Computed values

Compound	Space group	System	Functional	Result
PdSe	P42/mbc, no. 135	H in an interstitial position (H_i), Δμ at the growth limit of lowest defect ΔH_f	r2SCAN with HSE06 band edges	formation energy with Fermi level at valence band top (charge +1) 0.00 eV; formation energy with Fermi level at valence band top (charge 0) 0.91 eV
luzonite-type In3GaAs4	P-43m	interstitial H	r2SCAN+rVV10 with HSE06 band edges	transition level above valence band (+1/0) 0.58 eV; transition level below conduction band (+1/0) 0.00 eV
LaCo4B	P6/mmm	(11-22) surface, ending in Co over 2 Co	DFT (r2SCAN)	outer atoms move out from slab middle (Co) -0.20 Å
CLi2N2	I4/mmm, no. 139	O on the N site (ON), Δμ at the growth limit of lowest defect ΔH_f	r2SCAN with HSE06 band edges	formation energy with Fermi level in mid gap 2.23 eV